[r²SCAN+U] rhombohedral Ac₂CoNiO₆ in No. 148: lead of parallel spins with both orders on one structure = 72.8 meV per magnetic atom, change of the lead of parallel spins for each 1% more volume = -0.44 meV per magnetic atom, excess volume of parallel spins over the opposed order = -0.07 %, size of the moments with parallel spins over that in the opposed order = 1.07
[DFT-r2SCAN] Na2CoO3 in Cmc21: lead of parallel spins with both orders on one structure = -359.3 meV per magnetic atom, change of the lead of parallel spins for each 1% more volume = 2.61 meV per magnetic atom, excess volume of parallel spins over the opposed order = 0.92 %, size of the moments with parallel spins over that in the opposed order = 1.06
[r²SCAN+U] trigonal Cr₂AuLiO₄ in No. 164: lead of parallel spins with both orders on one structure = -24.6 meV per magnetic atom, change of the lead of parallel spins for each 1% more volume = 3.14 meV per magnetic atom, excess volume of parallel spins over the opposed order = 0.76 %, size of the moments with parallel spins over that in the opposed order = 1.02, share of the antiparallel order's lead that 1% more volume takes away = 12.8 %, lead of the antiparallel order, with both orders on one structure = 25 meV per magnetic atom
[r²SCAN+U] monoclinic Cr₃Fe₂Cu₅O₁₀ in No. 12: lead of parallel spins with both orders on one structure = -18.3 meV per magnetic atom, change of the lead of parallel spins for each 1% more volume = 1.81 meV per magnetic atom, excess volume of parallel spins over the opposed order = 0.40 %, size of the moments with parallel spins over that in the opposed order = 1.01, share of the antiparallel order's lead that 1% more volume takes away = 9.9 %, lead of the antiparallel order, with both orders on one structure = 18 meV per magnetic atom